the reaction Al(N(CH3)2)Cl* → AlCl* + N(CH3)2* on Al-terminated γ-TiAl(110) | rev-vdW-DF2 (remark: this method missed its lab check) | forward barrier Ea,fwd, referenced to the adsorbed reactant: 0.91 eV
fluorinated monoclinic HfO2(-111), with 18.3 F per nm², one impact of a neutral 25 eV Ar atom, incident along the normal, aimed at a point 0.1 Å from the highest Hf atom, on a line that passes 0.54 Å from F 1.8 Å above the top and 0.10 Å from Hf at the top, slab at 0 K | PBEsol on r2SCAN geometries (remark: not checked against measurements; one trajectory, not a mean) | net impact-induced energy change after slab relaxation, counting departed species at rest and taking the unimpacted slab plus free projectile as zero: 1.24 eV
4H-SiC (P63mc) with P on 2.08% of the C sites (1.0×10²¹ cm⁻³), periodic array of neutral dopants, site beside 4 Si (hexagonal), at the undoped r2SCAN lattice, site symmetry 3m, no spin-orbit coupling | r2SCAN (remark: not checked against measurements; another form is close in energy, and other methods may prefer it) | EF − EC: 0.312 eV
Sc at the (11-21)[1-100] symmetric tilt grain boundary in hcp Ru, substitutional at Ru site, 1.19 solute atoms/nm² | r2SCAN + Landauer transport (remark: this method missed its lab check on pure metals' clean boundaries; may not be converged) | change in specific resistance relative to the clean grain boundary: 0.103 fΩ m² | Sharvin-corrected specific resistance: 0.499 fΩ m² | electron reflection coefficient R (mean): 43.9 % | ballistic Landauer conductance per unit area: 0.8792 ×10¹⁵ S/m²
Si(001)(2×1)-Cl, band of the antisymmetric Si-Cl stretch of Cl bonded to Si (2 modes per cell) at the reacting site after the step SiCl2(g) + Cl* → SiCl3* (at a surface Si atom), A_cell = 2.4 nm² | rev-vdW-DF2 (remark: the product may have lower forms) | average length of the stretching bonds: 2.049 Å
single gas-phase pair of neutral Y and Hg atoms, lowest-lying electronic state obtained | scalar-relativistic r2SCAN | excitation energy from the lowest to the next electron configuration found at 0.4 Å: 0.23 eV | excitation energy from the lowest to the next electron configuration found at 0.45 Å: 0.81 eV | excitation energy from the lowest to the next electron configuration found at 0.6 Å: 0.23 eV | excitation energy from the lowest to the next electron configuration found at 0.7 Å: 0.08 eV | excitation energy from the lowest to the next electron configuration found at 0.8 Å: 0.30 eV | excitation energy from the lowest to the next electron configuration found at 0.9 Å: 0.29 eV
hydroxylated α-cristobalite SiO2(101) with 4.9 single silanols per nm², reaction O-H* + AlEt3 → O-AlEt2* + C2H6 (first ligand exchange), lateral cell area of 1.63 nm² | transition-state theory on rev-vdW-DF2//r2SCAN+rVV10 (remark: r2SCAN+rVV10 missed its lab check on barriers) | log k (base 10, s⁻¹) referenced to the adsorbed state, T = 100 °C: 7.1 | log k (base 10, s⁻¹) referenced to the adsorbed state, T = 200 °C: 8.3 | log k (base 10, s⁻¹) referenced to the adsorbed state, T = 300 °C: 9.1 | log k (base 10, s⁻¹) referenced to the adsorbed state, T = 400 °C: 9.6
amorphous InGaZnO_x (In/Ga/Zn molar ratio 3/2/1), O atom (bonded to 2 In and 1 Zn at 1.96 to 2.07 Å), no defects, quench #2 | LAK on r2SCAN geometries (remark: such values missed their lab check; a learned potential made the glass) | ¹⁷O quadrupolar coupling constant C_Q: 4.66 MHz
Ru(CO)3 + CH3OH → RuH(CH3O)(CO)3 (gas phase, oxidative addition) | transition-state theory with Eckart tunneling on PW6B95-D3(BJ)//ωB97X-D3(BJ) (remark: the same calculation in ωB97M-V missed its lab check on rates; overstated, as the saddle lies below the reactants; may be far slower at low pressure) | log10 k at 100 °C (high-pressure limit, k in cm³ molecule⁻¹ s⁻¹): -14.1 | log10 k at 200 °C (high-pressure limit, k in cm³ molecule⁻¹ s⁻¹): -14.2 | log10 k at 300 °C (high-pressure limit, k in cm³ molecule⁻¹ s⁻¹): -14.2 | log10 k at 400 °C (high-pressure limit, k in cm³ molecule⁻¹ s⁻¹): -14.2
CHCCHCO/Rh(111) adsorption system | rev-vdW-DF2 | shortest C-Rh distance (adsorbate C, surface Rh): 1.97 Å | shortest O-Rh distance (adsorbate O, surface Rh): 2.15 Å | r(C–H) within the adsorbate: 1.10 Å | largest C-C bond length inside the adsorbate: 1.46 Å | r(C–O) within the adsorbate: 1.29 Å
bare (111) face of copper, reaction RuO4 → RuO3* + O* at a full inhibitor layer of pyrrole (bound by pyrrole → C4H4N* + ½ H2; 4.0 per nm²), 1.48 nm² supercell, gas pressure 10 Pa | transition-state theory on r2SCAN+rVV10 (remark: not checked against measurements; the inhibitors move aside, over an unknown barrier; the product can fall back, so it assumes a further step that takes 1 s; with estimated vibrations) | log10 of the site-normalized net reaction rate in s⁻¹ at 150 °C, with competing channels neglected: -6.6 | log10 of the site-normalized net reaction rate in s⁻¹ at 250 °C, with competing channels neglected: -5.2 | log10 of the site-normalized net reaction rate in s⁻¹ at 350 °C, with competing channels neglected: -4.2
wurtzite AlN with Hf on 6.25% of the cation sites and compensating vacancies on 2.08% of the cation sites, (0001) film at 0% biaxial strain, one quasi-random Al44Hf3N48 cell, single domain | LDA (remark: not checked against measurements) | elastic stiffness C11: 359 GPa | elastic stiffness C12: 143 GPa | elastic stiffness C13: 115 GPa | elastic stiffness C33: 311 GPa | elastic stiffness C44: 105 GPa